Simulation summary

r2SCAN+rVV10 gives monoclinic HgU$_2$O$_7$ in C2/m a mass density of 9.92 g cm⁻³, an energy relative to the most stable decomposition products of 12 meV per atom and a cohesive energy per atom of 5.94 eV atom⁻¹.

PBE gives tetragonal rhenium disilicide(110) surface a surface energy γ of 0.4 J m⁻².

PBE predicts that Au$_3$Ag/Ir(111) at 200 °C and 1000 Pa (remark: counted from water less hydrogen) has an energy of O(ads) of 2.63 eV.

HSE06 gives monoclinic ordered Hg$_{0.5}$Cd$_{0.5}$O in C2/m a calculated smallest valence-to-conduction band separation at the same k-point of 1.99 eV.